RPBE//rev-vdW-DF2 predicts that the surface reaction SiCl2OCH(CH2N(CH3)2)(CH3)(ads) → SiClOCH(CH2N(CH3)2)(CH3)(ads) + Cl(ads) on NiSi(111) (Ni/Si termination) has an E_a from the adsorbed reactant of 0.15 eV.
rev-vdW-DF2 gives the reaction SiF4* → SiF3* + F* on Si-terminated TaSi2(10-12) (remark: this method missed its lab check) an E_a from the adsorbed reactant of 0.65 eV and a transition-state energy referenced to the vapor-phase reactant of 0.42 eV.
optB88-vdW//rev-vdW-DF2 predicts that *SiIOCH3 → *CH3O + *SiI on the Si-terminated (10-12) facet of NbSi2 (remark: the same calculation in rev-vdW-DF2 missed its lab check; the surface itself rearranges; the barrier may be too low, as DFT didn't follow the whole path) has an E_a from the adsorbed reactant of 0.12 eV.
r2SCAN+rVV10//rev-vdW-DF2 predicts that the elementary step HF* → F* + H* over the silicon-terminated (10-11) facet of hexagonal MoSi2 (remark: the same calculation in rev-vdW-DF2 missed its lab check) has an E_a from the adsorbed reactant of 0.33 eV and a transition-state energy referenced to the vapor-phase reactant of 0.07 eV.
optB88-vdW//rev-vdW-DF2 gives the reaction [CH3][N]1[SiH]2[N]([CH3])[C]12[CH3]* → cyclo[C(CH3)N(CH3)SiHN(CH3)]* on Ir(111) (remark: the same calculation in rev-vdW-DF2 missed its lab check; a pose with a barely broken bond is lower; it probably has a faster way to split; further bonds break past the saddle) an E_a from the adsorbed reactant of 0.38 eV.
optB88-vdW//rev-vdW-DF2 gives H elimination from adsorbed cyclo[CCCHCHCH] to adsorbed cyclo[CCCCHCH] plus adsorbed H on the Al-terminated RuAl(100) surface (remark: the same calculation in rev-vdW-DF2 missed its lab check) an E_a from the adsorbed reactant of 2.37 eV.
r2SCAN+rVV10//rev-vdW-DF2 gives the reaction Rh(MeCp)(chd)* → Rh(cyclo[C(CH2)CHCHCHCH])(chd)* + H* on Rh(111) (chd: 1,3-cyclohexadiene) (remark: the same calculation in rev-vdW-DF2 missed its lab check; the slab's lower magnetic state isn't used) an E_a from the adsorbed reactant of 0.31 eV and a transition-state energy referenced to the vapor-phase reactant of -1.42 eV.
r2SCAN+rVV10//rev-vdW-DF2 predicts that the reaction Si(CH3)(OC(CH3)(CHC(CH3)(O)))* → SiOC(CH3)(CHC(CH3)(O))* + CH3* on Mo(110) (remark: the same calculation in rev-vdW-DF2 missed its lab check) has an E_a from the adsorbed reactant of 1.38 eV.
RPBE//rev-vdW-DF2 gives the reaction cyclo[CH2CH2CH2CHCHCH]* → chd* + H* on Ru/Si-terminated CsCl-type RuSi(110) (chd: 1,3-cyclohexadiene) an E_a from the adsorbed reactant of 0.91 eV.
RPBE//rev-vdW-DF2 predicts that CNH2* -> CNH* + H* on RhSi(011) with the MnP structure, Si-terminated, in the b < a < c setting has an E_a from the adsorbed reactant of 1.16 eV.
RPBE//rev-vdW-DF2 gives the reaction SiIOH* → SiOH* + I* on Si-terminated Mo3Si(110) an E_a from the adsorbed reactant of 0.17 eV.
r2SCAN+rVV10//rev-vdW-DF2 predicts that the reaction PO* → O* + P* on Si-terminated PtSi(011) (axes b < a < c) (remark: the same calculation in rev-vdW-DF2 missed its lab check) has an E_a from the adsorbed reactant of 1.15 eV.
rev-vdW-DF2 predicts that RuH(PF3)3* → Ru(PF3)3* + H* on Ru(0001) (remark: this method missed its lab check) has an E_a from the adsorbed reactant of 0.12 eV.
rev-vdW-DF2 gives the reaction Cu(acac)2* → Cu(CH3C(O)CHC(CH2)O)(acac)* + H* on Al-terminated θ-CuAl2(001) precovered with 3.8 CH3 per nm² (1.83 nm² cell, acac: acetylacetonate) (remark: this method missed its lab check on clean surfaces' barriers; the surface itself rearranges; it may split as it lands; the search may have missed a lower arrangement of the layer) an E_a from the adsorbed reactant of 0.95 eV.
rev-vdW-DF2 gives MoOCl2(ad) → MoOCl(ad) + Cl(ad) on β-Mo2N(001) (Mo/N-terminated) (remark: this method missed its lab check) an E_a from the adsorbed reactant of 0.02 eV.
RPBE//rev-vdW-DF2 gives CH3CH(CH)CH3* -> CH3CH(C)CH3* + H* on γ-TiAl(110) with Al termination an E_a from the adsorbed reactant of 0.47 eV.